Computed values

Compound & Symmetry & System & Functional & Remark & Result \\
\hline
otherwise H-covered Si(110) & - & band of the Si-H stretch of SiH bonded to Ge and two Si (one mode per cell) beside the reacting site before the step BH3(g) → BH2* + H* (at two bonded surface atoms (bare Ge and bare Ge)), 1.3 nm² cell & r2SCAN+rVV10 & - & harmonic frequency 2129 cm⁻¹; band position with Morse anharmonic correction 2048 cm⁻¹; vibrational wavenumber in the harmonic approximation with hydrogen exchanged for deuterium 1531 cm⁻¹ \\
HfO2 & Pca21 & Ta on Hf's site next to interstitial H, in its lowest form at each charge & DD-r2SCAN & not checked against measurements & defect relaxation volume for q = 0 -1.1 Å³; slope of the defect formation energy versus biaxial strain in the (001) plane (tensile positive) for charge state 0 19 meV/%; formation energy change per unit tensile strain under [100] uniaxial stress, defect charge 0 26 meV/% \\
dangling bond of C3≡Si• type near the Al2O3/4H-SiC(0001) interface & - & 0.9 Å into the 4H-SiC from interface 1, the Si face, (0001), of 4H-SiC against Al2O3, total charge -1, reaction: among the atoms of Si-H + H in a bond of the channel, a step that breaks C-H, Si-H, O-Al and Al-O and forms Si-C, Si-H, O-Al, Al-O, Al-H, Al-O, O-Al and Al-H & HSE06 hybrid DFT & one path at one site in one model; not checked against measurements & energy difference between final and initial states, E_f − E_i -2.45 eV \\
4H-SiC & P63mc & Si on C's site next to Ti on Si's site, 4H polytype, charge -1, spin 1/2, on the quasi-cubic site of C and the quasi-cubic site of Si, about Cs symmetry, nucleus: Si with 3 Si at 2.17 Å and 1 Ti at 2.35 Å, part of the defect, 2.35 Å from the atom with the most spin & r2SCAN on HSE06 geometries & a mean over unlike nuclei or directions & site spin magnetisation (Voronoi-cell integration) 0.012 electrons \\
non-crystalline GeO2 & - & reaction Ge-O + HBr → Ge-Br + H-O of one molecule with one Ge-O bond, unreacted molecule beside one Ge–O bond (1.74 Å, chosen for a low saddle-point energy), Ge under attack 4-fold coordinated by O, leaving O 2-fold by Ge at 131° to the bond & r2SCAN+rVV10 & a learned potential made the glass & internuclear distance r between the attacked germanium and the leaving oxygen 1.74 Å; distance of the molecule's bromine atom from the attacked germanium atom 3.14 Å; internuclear distance r from the transferred H to the Br of the attacking molecule 1.44 Å; distance between the leaving-group oxygen and the transferring hydrogen 3.24 Å \\
In2O3(111) (bixbyite, clean surface) & - & N atom (bonded to 2 C and Hf) of intact adsorbed HfCp(NMe2)3, surface coverage 0.56 nm⁻² & r2SCAN+rVV10 & at best metastable, as a reacted form is lower & distance from N to its nearest bonded C neighbour 1.44 Å; maximum bond distance r_max(N–C) 1.45 Å; d_N-Hf 2.04 Å; height h above the top non-H atom of the adsorbate-free slab 2.1 Å \\
amorphous gallium zinc oxide with an atomic Ga:Zn ratio of 5:1 & - & O atom (bonded to 3 Ga; to 4 Ga without the defect; 3.03 Å from the defect) at an O vacancy holding one H (charge -1; as H on metal; the missing O was bonded to 3 Ga; nearest metals Ga at 1.9 Å, Ga at 2.0 Å, Ga at 2.5 Å, Ga at 2.9 Å and Zn at 3.0 Å) & LAK on r2SCAN geometries & such values missed their lab check; a learned potential made the glass; metals trap two of the electrons; includes a lasting rearrangement of the glass & ¹⁷O quadrupolar coupling constant C_Q 5.94 MHz \\
the reaction NH3* + Cl* → NH2* + HCl* on Al-terminated D023-ZrAl3(110) & - & - & rev-vdW-DF2 & not checked against measurements & reaction energy at infinite separation of the adsorbed species 0.97 eV \\
amorphous mixed oxide of indium, gallium and zinc in the atomic proportions 5:1:3 & - & In atom (bonded to 5 O at 2.07 to 2.17 Å), defect-free quenched configuration #6 & LAK on r2SCAN geometries & such values missed their lab check, which had only other elements; a learned potential made the glass & C_Q (e²qQ/h) of ¹¹⁵In -211 MHz \\
interstitial O near the interface of amorphous HfO2 on amorphous In2O3 & - & 2.3 Å into the amorphous In2O3 from interface 2, bonded to 1 In + 1 O at charge +2, bonded to 3 In at charge -2 & HSE06 hybrid DFT & one site in one model; shallow levels aren't counted; the defect moves or rebonds away from this site; its depth differs with its charge & equilibrium trap charge state with E_F at E_v of a-In2O3 2 e; stable charge state at the CBM of amorphous In2O3 -2 e \\
amorphous mixed oxide of indium, gallium and zinc in the atomic proportions 1:2:1 & - & O atom (bonded to 2 Ga and 1 Zn; 1.91 Å from the defect) at interstitial H (charge -1; as a hydroxyl; nearest metals Zn at 2.3 Å, Zn at 2.4 Å, Ga at 2.6 Å, Zn at 2.8 Å and Ga at 3.1 Å) & r2SCAN meta-GGA & not checked against measurements; a learned potential made the glass; metals trap two of the electrons, and in HSE06 such forms are almost never as stable as charge +1; without the cell's charged background, about 0.2 eV higher per unit of positive charge; with the core hole its sign may differ & initial-state O 1s core-level shift (CLS) from the mean O binding energy in the defect-free film -0.02 eV; ΔE_B(O 1s, initial state) with respect to the same site in the defect-free cell 0.10 eV \\
[Hg(NH2OH)2(H2O)2]2+ (solvent: water) & - & square planar, singlet, ligand bound by 2 amine N, protonated at O on N ×2; ligand, in any protonation state: hydroxylamine & B3LYP-D4/C-PCM with 12 explicit outer waters & - & mean mercury–amine nitrogen bond length 2.126 Å; d_avg(Hg–OH₂) 2.776 Å; total number of HBs donated to the outer solvating waters 10; no. of H-bonds accepted from outer H₂O 5 \\
gaseous AsCl2(NHMe) & - & name: dichloro(methylamino)arsine & G0W0@ωB97X-D3(BJ)//ωB97X-D3(BJ) & not checked against measurements & electron binding energy of occupied level 13, numbered downward from the highest with degenerate levels taken together 22.6 eV; electron binding energy of occupied level 14, numbered downward from the highest with degenerate levels taken together 24.7 eV; electron binding energy of occupied level 15, numbered downward from the highest with degenerate levels taken together 25.7 eV; electron binding energy of occupied level 16, numbered downward from the highest with degenerate levels taken together 28.3 eV \\
sinoite (disilicon dinitride oxide) & - & complex of N-site C and a N antisite on the O site, charge +2, C1 symmetry, atom: the defect's C, with 1 N and 2 Si as neighbours & r2SCAN meta-GGA & - & maximum eigenvalue of the atom's 3×3 on-site Hessian block (all other atoms frozen) 56.2 eV/Å²; on-site IFC (intermediate axis, other atoms fixed) 22.7 eV/Å²; self-force constant along the softest principal axis with the rest of the lattice frozen 11.2 eV/Å² \\
A-lanthanum oxide & - & La-site Bi, N↑ − N↓ equivalent to 1 μB at q = -1 and 0 μB at q = -2 & DD-r2SCAN & one charge is never the lowest (negative U); the same atoms are lower as another defect; the host also self-traps holes; such values missed their lab check & full width at half maximum of the emission band at 0 K for hole capture at charge -2 0.44 eV \\
BBr3 + SiH2I2 → BBr2I + SiH2BrI (gas-phase ligand exchange) & - & - & transition-state theory with Eckart tunneling on PW6B95-D3(BJ)//ωB97X-D3(BJ) & not checked against measurements & log10 of the high-pressure-limit rate constant (cm³ molecule⁻¹ s⁻¹) at 100 °C -29.9; log10 of the high-pressure-limit rate constant (cm³ molecule⁻¹ s⁻¹) at 200 °C -26.8; log10 of the high-pressure-limit rate constant (cm³ molecule⁻¹ s⁻¹) at 300 °C -24.8; log10 of the high-pressure-limit rate constant (cm³ molecule⁻¹ s⁻¹) at 400 °C -23.3 \\
hydroxylated monoclinic ZrO2(-111), with 4.5 bridging OH per nm² & - & reaction O-H* + ZrBr4 → O-ZrBr3* + HBr (first ligand exchange), 1.33 nm² cell & transition-state theory on HSE06-D3(BJ)//r2SCAN+rVV10 & r2SCAN+rVV10 missed its lab check on barriers; the products lie above the transition state; this method's largest rise lies between other states & log10 k_ads→TS (k in s⁻¹) at 100 °C 2.4; log10 k_ads→TS (k in s⁻¹) at 200 °C 4.4; log10 k_ads→TS (k in s⁻¹) at 300 °C 5.8; log10 k_ads→TS (k in s⁻¹) at 400 °C 6.7 \\
InGaZnO4 (amorphous, low density, 5.53 g/cm³) & - & Zn atom (bonded to 4 O; to 5 O without the defect; 3.52 Å from the defect) at two interstitial H from a split H2 (charge 0; as one H on metal and a hydroxyl; the metals nearest to either H are Zn at 1.7 Å, Zn at 1.7 Å, Zn at 2.3 Å, Ga at 2.4 Å and Ga at 2.6 Å) & LAK on r2SCAN geometries & such values missed their lab check; a learned potential made the glass & electric quadrupole interaction constant C_Q(⁶⁷Zn) -22.6 MHz \\
Pca2₁ HfO2 with Sr on 3.12% and Mo on 3.12% of the cation sites & - & 0 GPa, Hf30SrMoO64 quasirandom supercell, single configuration & DFT-LDA & - & mean static k value at fixed strain 22.5; static dielectric constant along the long a axis at fixed strain 20.4; κ along b (static, fixed strain) 24.7; static relative permittivity ε_r along the polar c-axis at constant strain 22.5 \\
pristine GaN (10-10) facet & - & surface Ga atom (bonded to 3 N, and to C of the adsorbate; 0.2 Å above the adsorbate-free surface's top heavy atom) beside reacted Pt(MeCp)Me3 (split into C8H13Pt (on Ga and N) and CH3 (on Ga)), surface coverage 1.01 nm⁻² & r2SCAN on r2SCAN+rVV10 geometries & other products may be lower & Bader effective charge of gallium in the ground state 1.51 e; Bader charge on Ga in the core-hole state, including the charge of the hole 1.80 e \\
added Sn atom in a-W36Si14N50 & - & initially placed in the largest voids and relaxed, averaged over sites & PBEsol on r2SCAN geometries & the same calculation in r2SCAN missed its lab check; a learned potential made the glass; other atoms move most in some hops; some hops don't start from their lowest state; single hops understate the barrier to diffusion & lowest hopping barrier (single jump) 2.17 eV \\
amorphous In-Zn oxide (In:Zn = 5:1) & - & O atom (bonded to 4 In; 3.22 Å from the defect) at an O vacancy holding one H (charge -1; as H on metal; the missing O was bonded to 3 In; nearest metals In at 1.7 Å, In at 1.9 Å, In at 2.3 Å, Zn at 3.0 Å and In at 3.8 Å) & r2SCAN meta-GGA & such values missed their lab check; a learned potential made the glass; it may ionize in a larger cell; metals trap two of the electrons, and in HSE06 such forms are almost never as stable as charge +1 & ¹⁷O quadrupolar coupling constant C_Q 1.50 MHz; electric-field-gradient (EFG) asymmetry η 0.59 \\
amorphous Nb2O5 & - & reaction Nb-O + NH3 → Nb-NH2 + H-O of one molecule with one Nb-O bond, at one 2.01 Å bond picked as typical, with the attacked Nb bonded to 5 O, and the leaving O to 3 Nb at angles of 105° and 124° to the bond & r2SCAN+rVV10 & this method missed its lab check on reaction energies; a learned potential made the glass; other bonds change too; the search is unsure in glasses with a metal & ΔE_r with respect to the isolated gas molecule and the empty glass host (exothermic if < 0) 0.35 eV \\
Mg1 Se4 Zn3 & P-43m & Ni in an interstitial position, ordered phase of the alloy & r2SCAN meta-GGA & - & nickel Bader net charge at a total defect charge of +2 0.63 e; nickel Bader net charge at a total defect charge of +1 0.35 e; nickel Bader net charge at a total defect charge of 0 0.05 e \\
InP & F-43m & ordered alloy with S on 1 of 8 P sites, neutral In8P7S cell of symmetry F-43m, in tension along [111], other stresses relaxed & DFT (PBEsol) & - & true stress σ at a tensile strain of 1% 0.71 GPa; true stress σ at a tensile strain of 2.5% 1.86 GPa; true stress σ at a tensile strain of 5% 3.89 GPa; true stress σ at a tensile strain of 7.5% 5.89 GPa; true stress σ at a tensile strain of 10% 7.69 GPa; true stress σ at a tensile strain of 12.5% 9.20 GPa \\
bare Ir(111) & - & Ta atom (bonded to 4 N, and to Ir of the surface) of intact adsorbed Ta(NtBu)(NEt2)3, coverage 0.63 per nm² & PBEsol ΔSCF on r2SCAN+rVV10 geometries & its lab check passed, but had no case like this; its calibration, in a metal, may not carry over; less sure for a transition metal in a compound & Ta 4f7/2 core-level binding energy (CLBE, Fermi-level reference, aligned to one measured peak) 23.59 eV \\
a-SiO2 with a free-OH surface coverage of 1.4 groups/nm² & - & etch step (*O)3Si(OH) + HF(g) → (*O)2SiF(OH) + *OH (HF breaking the Si-O back bond), Si site with initial Si-O bond lengths of 1.62, 1.63, 1.65 and 1.66 Å, cleavage of the 1.66 Å bond, 1.45 nm² surface cell & rev-vdW-DF2//r2SCAN+rVV10 & r2SCAN+rVV10 missed its lab check on barriers; one patch of a glass that a learned potential made; one site of one small amorphous model; the surface is metastable, as it has a lower form & activation barrier relative to the adsorbed reactants 0.75 eV \\
amorphous indium gallium oxide with an atomic In:Ga ratio of 3:1 & - & O atom (bonded to 3 In and 1 Ga; 2.73 Å from the defect) at an O vacancy holding two H (charge +2; as one H on metal and a hydroxyl; the missing O was bonded to 3 In and 1 Ga; nearest metals Ga at 2.0 Å, In at 2.1 Å, In at 2.2 Å, In at 2.4 Å and In at 3.6 Å) & r2SCAN meta-GGA & not checked against measurements; a learned potential made the glass; without the cell's charged background, about 0.2 eV higher per unit of positive charge; with the core hole its sign may differ & initial-state O 1s core-level shift (CLS) from the mean O binding energy in the defect-free film 0.24 eV; ΔE_B(O 1s, initial state) with respect to the same site in the defect-free cell 0.13 eV \\
zinc-blende SiGe & - & complex of Ge-site P and Si-site P, an ordered alloy, charge +1, spin 1/2, about C3v symmetry, nucleus: Ge with 1 P at 2.38 Å and 3 Si at 2.39 to 2.41 Å, 2.38 Å from the atom with the most spin, mean of 3 alike & r2SCAN on HSE06 geometries & - & site spin magnetisation (Voronoi-cell integration) 0.020 electrons \\
niobium diboride & P6/mmm & interstitial F (F_i) diffusion, direction of minimum diffusion coefficient: [001] & r2SCAN + harmonic transition-state theory & not checked against measurements; the real crystal is probably full of vacancies, unlike this ideal one; most of the impurity would be trapped at vacancies, so a measured diffusivity would be lower & common logarithm of the diffusion constant in m² s⁻¹ at 100 °C -18.8; common logarithm of the diffusion constant in m² s⁻¹ at 400 °C -12.9; common logarithm of the diffusion constant in m² s⁻¹ at 800 °C -10.2; effective activation energy of diffusivity, −k_B d(ln D)/d(1/T), at 400 °C 0.97 eV; base-10 logarithm of the Arrhenius prefactor for diffusion in m²/s at 400 °C -5.7 \\
SiO2 glass with six Si atoms per OH group (represented by Si36O75H6) & - & reaction Si-OH + HBr → Si-Br + H2O of one molecule with one Si-OH bond, at one 1.61 Å bond picked as typical, with the attacked Si bonded to 4 O, and the leaving O to 1 H and 1 Si at an angle of 125° to the bond, before the molecule comes & r2SCAN+rVV10 & the glass is a bond-switching model & Bader charge on the attacked Si atom 3.26 e; Bader charge on the leaving O atom -1.48 e \\
amorphous indium zinc oxide with an atomic In:Zn ratio of 2:1 & - & Zn atom (bonded to 5 O; 3.45 Å from the defect) at interstitial H (charge -1; as a hydroxyl; nearest metals In at 2.4 Å, In at 2.5 Å, In at 2.6 Å, Zn at 2.6 Å and In at 2.9 Å) & r2SCAN meta-GGA & not checked against measurements; a learned potential made the glass; the structure isn't a minimum in HSE06; it may ionize in a larger cell; metals trap two of the electrons, and in HSE06 such forms are almost never as stable as charge +1; includes a lasting rearrangement of the glass; without the cell's charged background, about 0.2 eV higher per unit of positive charge; with the core hole its sign may differ & initial-state Zn 1s core-level shift (CLS) from the mean Zn binding energy in the defect-free film -0.50 eV; ΔE_B(Zn 1s, initial state) with respect to the same site in the defect-free cell 0.13 eV \\